Simulation summary

crystal; space group; functional; bulk modulus K [GPa]
In4Na2I3Cl3; C2, #5; DFT (PBEsol); 18